Computed values

* YRe2Ga2C in #123, lattice fixed to that of YMn2Ga2C: DFT-HSE06 computed band gap 0.0 eV
* 2H-VSe2 in P63/mmc: rVV10 net moment 0.3 μB per atom
* Li5AgCu4 in #65: MACE-MPA-0 (machine-learned potential) lowest optical phonon at the zone centre (negative if imaginary) 62.41 cm⁻¹
* MgV2S4O2 in Cm: DFT-r2SCAN energy of formation -1.4 eV per atom
* ordered GaP0.25As0.75 in #121: DFT-PBEsol elastic constant C33 115.2 GPa, elastic constant C44 57.96 GPa, Poisson's ratio (Hill average) 0.242, Vickers hardness (empirical estimate) 6.874 GPa, longitudinal speed of sound in a polycrystal 5.148 km/s, transverse speed of sound in a polycrystal 3.003 km/s
* Nb3IrNi2 in P4/mmm: PET-OMat-S (machine-learned potential) bulk modulus 199 GPa
* Ti2MoSn in #63: PET-OMat-S (machine-learned potential) shear modulus (Hill average) 60.14 GPa, Young's modulus (Hill average) 156.9 GPa, Poisson's ratio (Hill average) 0.305, longitudinal speed of sound in a polycrystal 5.370 km/s, transverse speed of sound in a polycrystal 2.845 km/s, elastic Debye temperature 365.7 K
* WGe2 in I4/mmm, -0.5% uniaxial strain along [110]: DFT-HSE06 volume 15 Å³ per atom
* HfTiBS in #160: DFT-PBEsol resistivity at 300 K 33 μΩ cm
* ordered Si0.5Ge0.125Sn0.375 in #3, ε = +2.4% along [001], all other strain components zero: DFT-PBEsol density of states within about 0.2 eV of the Fermi level 0.044 states/eV per atom, energy relative to the unstrained cell 4.555 meV/atom, uniaxial stress, positive in tension 2.386 GPa
* WAlO4 in #12, (010) plane strained biaxially by +1%: PET-OMat-S+D3(BJ) (machine-learned potential) (remark: doubtful) lowest optical phonon at the zone centre (negative if imaginary) 152.8 cm⁻¹
* ordered Sn0.5Ge2.5Pb in #160: PET-MAD-S 1.6 (machine-learned potential) energy of formation 0.2 eV per atom
* NiSiP2 in P-4m2: DFT-PBEsol bulk modulus 119 GPa
* GaB3As3Sb in #156: DFT-PBEsol (remark: without LO-TO splitting) top optical phonon 655 cm⁻¹
* CsRbH2S2 in #6, (100) plane strained biaxially by +1.5%: DFT-HSE06 lattice constant a 4.715 Å, lattice constant b 5.383 Å, lattice constant c 7.270 Å, density 2.607 g/cm³, mean distance to the nearest neighbour 1.970 Å, shortest distance from H to its first shell of neighbours 1.343 Å
* Hf6C2O in P-31m: MACE-MPA-0 (machine-learned potential) volume 16 Å³ per atom
* CaAlSnH in #156: DFT-r2SCAN energy of formation -0.4 eV per atom
* Mg2ZnSSe2 in #44: HLE16 mean electronic relative permittivity 3.918, long-wavelength refractive index (mean over directions) 1.979
* TaPt in #51, +2% uniaxial strain parallel to [001]: DFT-HSE06 lowest optical phonon at the zone centre (negative if imaginary) 47.57 cm⁻¹
* ScNiAs in #216: DFT (LDA) elastic constant C44 83.82 GPa, Poisson's ratio (Hill average) 0.259, longitudinal speed of sound in a polycrystal 6.214 km/s, transverse speed of sound in a polycrystal 3.542 km/s, elastic Debye temperature 471.1 K
* Na2CdZn3AlGaO8 in #1: DFT-PBEsol elastic Debye temperature 394.7 K
* In3BSbAs3 in R3m: DFT-HSE06 volume 26 Å³ per atom
* cubic perovskite BaMoO3 in #221, (001) plane strained biaxially by +3.6%: DFT-r2SCAN (remark: without LO-TO splitting) top optical phonon 577 cm⁻¹
* TiPdCoGa in F-43m: HSE12s volume 14 Å³ per atom